Computed values

Formula	Symmetry	System	Method	Remark	Result
Cd3SSe2	P63mc	neutral Cd interstitial, 48-atom cell	r2SCAN+D3(BJ)-ATM	doubtful	net μ_spin per cell 0.222 μ_B; largest local magnetic moment (spin contribution) 0.066 μ_B
Ag₂Al	Cm	neutral Al vacancy (V(Al)) (site 1 of 2), 36-atom cell	GGA-PBEsol	-	near-Fermi-level density of states (DOS, window half-width ≈ 0.4 eV) 0.289 states/eV per atom
cubic perovskite SrFeO3	Pm-3m	Zn substituting for Fe, 1 in 8	LDA	-	near-Fermi-level density of states (DOS, window half-width ≈ 0.4 eV) 0.264 states/eV per atom; electron spin polarization in an energy window around EF -28.89 %; net μ_spin per cell 22.67 μ_B; largest local magnetic moment (spin contribution) 2.575 μ_B
Ir₂InO₆	P-31m	-	SevenNet-l3i5 (machine-learned potential)	-	lowest zone-centre optic mode frequency (negative when imaginary) 115.2 cm⁻¹
Sr₃IrN₃(0001) surface	P6₃/m	13.1 Å film	LDA	doubtful: it includes the strain energy of another functional's geometry	surface energy σ 0.9 J m-2
Ti₂GaC MAX phase	P6₃/mmc	F-for-C substitution (F(C)), 1 in 8	r²SCAN	-	a 3.073 angstrom; unit cell dimension c 13.29 angstrom; avg. dopant–NN distance (6 neighbors) 2.215 angstrom; per-atom volume change ΔV/V0 -0.188 %
pyrite-type ruthenium(IV) oxide	-	Se-for-O substitution (Se(O)), 1 in 32	r²SCAN	-	a 4.883 angstrom; avg. dopant–NN distance (3 neighbors) 2.162 angstrom; per-atom volume change ΔV/V0 2.796 %
Hg2Zn3Se3Te2	R3m	-	Stillinger-Weber (force field)	-	elastic constant C44 18.19 GPa; νH 0.340; polycrystalline P-wave velocity 3.589 km/s; polycrystalline shear wave velocity 1.769 km/s; Debye temperature (elastic) 197.5 K
Mg2CdTe3	Cc	I substituting for Te (site 1 of 3), 1 in 18	MACE-MPA-0+D3(BJ) (machine-learned potential)	-	energy of substitution 0.1 eV
Rh₃Co₄(11-20) surface	R-3m	6.5 Å film	LDA	-	near-Fermi-level density of states (DOS, window half-width ≈ 0.2 eV) 1.599 states/eV per atom; largest local magnetic moment (spin contribution) 1.903 μ_B
Cu₃NiTeSe₃	R3m	-	revTPSS	doubtful: it includes the strain energy of another functional's geometry	formation enthalpy 0.0 eV per atom
ScSbSe₃	P2₁/m	nanosheet, 2 layers	HISS	-	ionisation energy 5.8 eV
RbScO₂	-	slab cut parallel to the (110) plane, about 10 Å thick (on the ordered crystal's own axes)	HISS	-	electron affinity χ 1.1 eV
ordered Zr₀.₅Ti₁.₅Mn	P4/mmm	-	HSE06	-	elastic constant C33 216.3 GPa; elastic constant C44 52.06 GPa; νH 0.298
CaSn2S4	Ama2	neutral Sn-on-S antisite (4-fold site), 28-atom cell, from the pure elements	r2SCAN+SOC	-	formation energy E_f 2.5 eV
rhombohedral cadmium metastannate	-	Ge-for-O substitution (Ge(O)), 1 in 24	OFR2	doubtful: it includes the strain energy of another functional's geometry	energy of substitution 6.0 eV